DFT results

At the r2SCAN level, Zn₄NiSr₅ (space group P1̄) shows an average volume per atom of 30.2 Å³ per atom.

According to HSEsol, SrBaI₄ (space group I4₁/amd) has an average volume per atom of 43.5 Å³ per atom.